DFT results

We ran rev-vdW-DF2//r2SCAN+rVV10 on the reaction [C2H3O2]* + Ru(acac)3 → acac* + [C2H3O2]Ru(acac)2 (Ru(acac)3 = tris(acetylacetonato)ruthenium) at a full inhibitor layer of acetic acid (bound by AcOH + OH* → C2H3O2* + H2O; 3.4 per nm²) on a-SiO2 slab with 4.1 surface OH per nm² (1.45 nm² cell) (remark: not checked against measurements; from a constrained structure, not a true saddle; one patch of a glass that a learned potential made; the slab has a lower form) and found that its transition-state energy (relative to the separated reactants) is 1.36 eV.